First-principles data

WF6 on AlN(10-10) with every top Al capped by one NH2 and every top N capped by one H, coverage 1.08 per nm², reacted: split into WNH2F5 (with NH2 from the surface, on N) and F (on Al), 1 W-F bond opened
functional: r2SCAN+rVV10
remark: not checked against measurements; other products may be lower
reactive adsorption energy relative to the gas-phase molecule (negative = exothermic): -1.95 eV

XeF2 on an initially clean (110) surface of In0.5Ga0.5As, coverage 0.69 per nm², reacted: split into Xe (unbound), F (on Ga) and F (on As), 2 Xe-F bonds opened
functional: rev-vdW-DF2//r2SCAN+rVV10
remark: the same calculation in r2SCAN+rVV10 missed its lab check; the alloy is an ordered stand-in; other products may be lower
reactive adsorption energy relative to the gas-phase molecule (negative = exothermic): -4.60 eV

atomic N adsorbed on Ge(110), with one H on each top Ge atom, coverage 0.74 per nm², reacted: NH2 (with H2 from the surface, on Ge)
functional: rev-vdW-DF2//r2SCAN+rVV10
remark: not checked against measurements; other products may be lower
reactive adsorption energy relative to the gas-phase molecule (negative = exothermic): -5.15 eV

O2 on a suspended single layer of MoSe2, coverage 0.66 per nm², reacted: split into O (on Mo) and SeO (with Se from the surface, unbound), 1 O-O bond opened
functional: RPBE-D3//r2SCAN+rVV10
remark: not checked against measurements; other products may be lower
reactive adsorption energy relative to the gas-phase molecule (negative = exothermic): -1.16 eV

SOCl2 adsorbed on bare monoclinic HfO2(-111), coverage 0.76 per nm², reacted: split into SOCl (on Hf and O) and Cl (on Hf), 1 S-Cl bond opened
functional: rev-vdW-DF2//r2SCAN+rVV10
remark: not checked against measurements; other products may be lower
reactive adsorption energy relative to the gas-phase molecule (negative = exothermic): -2.69 eV

ZnEt2 adsorbed on fluorinated α-Al2O3(1-102), with 8.2 terminal F and 8.2 bridging F per nm², coverage 0.82 per nm², reacted: split into ZnC2H5 (on F) and C2H5 (on Al), 1 Zn-C bond opened
functional: RPBE-D3//r2SCAN+rVV10
remark: not checked against measurements; the surface is metastable, as it has a lower form; other products may be lower
reactive adsorption energy relative to the gas-phase molecule (negative = exothermic): -2.16 eV

WCl5 adsorbate on Si–CH3-functionalized α-cristobalite SiO2(101) (Si–CH3: 4.9 nm⁻²), coverage 0.61 per nm², reacted: split into WCH3Cl4 (with CH3 from the surface, unbound) and Cl (on Si), 1 W-Cl bond opened
functional: ωB97M-V//r2SCAN+rVV10
remark: not checked against measurements; other products may be lower
reactive adsorption energy relative to the gas-phase molecule (negative = exothermic): -0.62 eV

MoO2Cl2 on the fully Si–OH terminated Si(111) surface, coverage 0.87 per nm², reacted: split into MoOCl2 (on O) and O (on Si), 1 Mo-O bond opened
functional: RPBE-D3//r2SCAN+rVV10
remark: not checked against measurements; an idealized termination; other products may be lower
reactive adsorption energy relative to the gas-phase molecule (negative = exothermic): -0.67 eV

SiH2Cl2/anatase-TiO2(001), clean surface, coverage 0.78 per nm², reacted: split into SiH2Cl (on O and Ti) and Cl (on Ti), 1 Si-Cl bond opened
functional: RPBE-D3//r2SCAN+rVV10
remark: not checked against measurements; the real surface's reconstruction is left out; the surface is metastable, as it has a lower form; other products may be lower
reactive adsorption energy relative to the gas-phase molecule (negative = exothermic): -2.11 eV

Cl2 adsorbed on hydroxylated wurtzite ZnO(0001), with 5.6 bridging OH per nm², coverage 0.92 per nm², reacted: split into Cl (on Zn) and Cl (on O and Zn), 1 Cl-Cl bond opened
functional: HSE06-D3//r2SCAN+rVV10
remark: not checked against measurements; the slab has an unscreened polarization field; other products may be lower
reactive adsorption energy relative to the gas-phase molecule (negative = exothermic): -2.37 eV

AsH3 on the clean Ti-terminated TiN(111) surface, coverage 1.08 per nm², reacted: split into As (on Ti) and 3 × H (on Ti), 3 As-H bonds opened
functional: rev-vdW-DF2
remark: the same calculation in r2SCAN+rVV10 missed its lab check; other products may be lower
reactive adsorption energy relative to the gas-phase molecule (negative = exothermic): -7.03 eV

ZnEt2 adsorbed on bare tetragonal SrTiO3(001), TiO2-ended, coverage 0.83 per nm², reacted: split into ZnC2H5 (on O) and C2H5 (on Ti), 1 Zn-C bond opened
functional: RPBE-D3//r2SCAN+rVV10
remark: not checked against measurements; the real surface's reconstruction is left out; other products may be lower
reactive adsorption energy relative to the gas-phase molecule (negative = exothermic): -1.22 eV

EtOH adsorbed on bare IrO2(110), coverage 0.83 per nm², reacted: split into C2H5O (on Ir) and H (on O), 1 O-H bond opened
functional: r2SCAN+rVV10
remark: this method missed its lab check; the thin slab distorts; other products may be lower
reactive adsorption energy relative to the gas-phase molecule (negative = exothermic): -3.06 eV

SF6 on clean Ni(111), coverage 1.20 per nm², reacted: split into SF3 (on Ni) and 3 × F (on Ni), 3 S-F bonds opened
functional: vdW-DF2
remark: the same calculation in r2SCAN+rVV10 missed its lab check; other products may be lower
reactive adsorption energy relative to the gas-phase molecule (negative = exothermic): -3.47 eV

Si2H6 on Si0.5Ge0.5(100) with Si–OH and Ge–H on every dimer, arranged on alternate sides of the row, coverage 0.82 per nm², reacted: split into SiH3 (on Si) and SiOH4 (with OH from the surface, unbound), 1 Si-Si bond opened
functional: rev-vdW-DF2//r2SCAN+rVV10
remark: not checked against measurements; one random arrangement of the alloy; other products may be lower
reactive adsorption energy relative to the gas-phase molecule (negative = exothermic): -0.82 eV

SiMe3F adsorbed on bare monoclinic ZrO2(-111), coverage 0.75 per nm², reacted: split into SiC3H9 (on O) and F (on Zr), 1 Si-F bond opened
functional: RPBE-D3//r2SCAN+rVV10
remark: not checked against measurements; other products may be lower
reactive adsorption energy relative to the gas-phase molecule (negative = exothermic): -1.64 eV

AlEt3 adsorbed on fluorinated rutile SnO2(110), with 4.7 terminal F and 4.7 bridging F per nm², coverage 0.78 per nm², reacted: its Al on 2 F, rearranged, and in the adsorbate 1 Al-C bond opened and 1 C-C bond formed
functional: RPBE-D3//r2SCAN+rVV10
remark: not checked against measurements; electrons probably enter the slab's conduction band, so it's sensitive to the cell and method; depends on the slab's thickness; counts from the monomer, though the vapour can be largely dimers
reactive adsorption energy relative to the gas-phase molecule (negative = exothermic): -4.69 eV

SiH2Cl2 on clean Re(0001), coverage 0.95 per nm², reacted: split into SiH2Cl (on Re) and Cl (on Re), 1 Si-Cl bond opened
functional: rev-vdW-DF2
remark: the same calculation in r2SCAN+rVV10 missed its lab check; other products may be lower
reactive adsorption energy relative to the gas-phase molecule (negative = exothermic): -2.80 eV

O3 adsorbed on bare TiC(100), coverage 0.82 per nm², reacted: split into 3 × O (on C and Ti), 2 O-O bonds opened
functional: r2SCAN+rVV10
remark: this method missed its lab check; other products may be lower
reactive adsorption energy relative to the gas-phase molecule (negative = exothermic): -9.57 eV

bare m-WO3(001) with adsorbed HBr, coverage 0.92 per nm², reacted: split into Br (on W) and H (on O), 1 Br-H bond opened
functional: HSE06-D3//r2SCAN+rVV10
remark: not checked against measurements; other products may be lower
reactive adsorption energy relative to the gas-phase molecule (negative = exothermic): -0.46 eV

MoF6 on hydroxylated β-Ga2O3(010) with 5.8 μ1-OH and 5.8 bridging OH per nm², coverage 0.73 per nm², reacted: split into MoOF5 (with O from the surface, on Ga) and F (on Ga), 1 Mo-F bond opened
functional: HSE06-D3//r2SCAN+rVV10
remark: not checked against measurements; other products may be lower
reactive adsorption energy relative to the gas-phase molecule (negative = exothermic): -1.56 eV

HCOOH adsorbed on bare β-Si3N4(0001), coverage 0.67 per nm², reacted: split into OH (on Si) and CHO (on N and Si), 1 C-O bond opened
functional: ωB97M-V//r2SCAN+rVV10
remark: not checked against measurements; the surface is metastable, as it has a lower form; other products may be lower
reactive adsorption energy relative to the gas-phase molecule (negative = exothermic): -6.01 eV

HCOOH/hydroxylated bixbyite In2O3(111), bridging OH density 3.4 nm⁻², coverage 0.56 per nm², reacted: split into CHO2 (on In) and H (on O), 1 O-H bond opened
functional: ωB97M-V//r2SCAN+rVV10
remark: not checked against measurements; other products may be lower
reactive adsorption energy relative to the gas-phase molecule (negative = exothermic): -1.70 eV

Zr(NMe2)4 adsorbed on GaN(0001), with OH on three in four of the top Ga atoms and H2O on the rest, coverage 0.95 per nm², reacted: ZrC8H26N4 (with H2 from the surface, on O)
functional: HSE06-D3//r2SCAN+rVV10
remark: not checked against measurements; the slab has an unscreened polarization field; the surface is metastable, as it has a lower form; other products may be lower
reactive adsorption energy relative to the gas-phase molecule (negative = exothermic): -3.17 eV